Calculated properties

Calculations on an O atom (bonded to 3 In; to 4 In without the defect; 3.23 Å from the defect) at interstitial H (charge +1; as a hydroxyl; nearest metals Ga at 2.4 Å, In at 2.5 Å, Ga at 2.5 Å, In at 2.6 Å and In at 3.3 Å) in amorphous In-Ga-O with In:Ga = 3:1 with HSE06 on r²SCAN geometries (remark: such values missed their lab check; a learned potential made the glass) yield a ¹⁷O NMR quadrupolar coupling parameter C_Q of 5.51 MHz.
With PBEsol, we obtain for polar orthorhombic (Pca21) ZrO2 with Sr on 3.12% of the cation sites and compensating vacancies on 1.56% of the O sites ((111) film at 0% biaxial strain, one quasi-random Zr31SrO63 cell, single domain, axis 1 the long one and 3 along the polarization as counted from fluorite) (remark: not checked against measurements) a d33,eff of a clamped film along the film normal of -2.72 pm/V.
Calculations on the Mg–Zr pair (neutral atoms, isolated) (lowest electronic state found, head-on collision, by centre-of-mass energy) with scalar-relativistic r²SCAN (remark: not checked against measurements) yield a distance of closest approach r0 at E = 300 eV of 0.717 Å, a distance of closest approach r0 at E = 1000 eV of 0.4978 Å and a distance of closest approach r0 at E = 3000 eV of 0.3252 Å.
With r2SCAN, we obtain for an unsupported 1.21-nm-thick nanosheet with (110) faces, made of cubic Rh (rhodium) (Fm-3m, #225) (9 atomic layers, with 9.8 Cl atoms/nm² adsorbed in an ordered layer on the top face, 300 K, current along [1-10], by projection on atomic spheres) (remark: magnetic here, unlike the bulk, perhaps spuriously; functionals differ widely on its moments; the adsorbed atoms are so close that they probably repel and overlap) a ballistic conductance projected onto layer 6 from the top, normalized to the total of 10.8 %, a ballistic conductance projected onto layer 7 from the top, normalized to the total of 9.8 %, a ballistic conductance projected onto layer 8 from the top, normalized to the total of 10.8 % and a ballistic conductance projected onto layer 9 from the top, normalized to the total of 11.5 %.